First-principles data

Formula & System & Method & Local magnetic moment in the atomic spheres of the Cl at 10.28 fs [Bohr magnetons] & Local magnetic moment in the atomic spheres of the Cl at 22.83 fs [Bohr magnetons] & Local magnetic moment in the atomic spheres of the Cl at 38.23 fs [Bohr magnetons] & Local magnetic moment in the atomic spheres of the Cl at 55.83 fs [Bohr magnetons] & Local magnetic moment in the atomic spheres of the Cl at 80.03 fs [Bohr magnetons] \\
\hline
Si(111), with one H on each top Si atom, then modified (added HCl: 1.7 per nm²) & recoil ejection of Cl from the surface, kick along the outward normal to the Cl atom, which has 1 Cl-Si bond to the surface and lies 0.26 Å below the highest atom, 1.15 nm² cell at 0 K, one trajectory after a recoil of 4.911 eV & r²SCAN molecular dynamics & 0.00 & 0.00 & 0.00 & 0.36 & 0.45 \\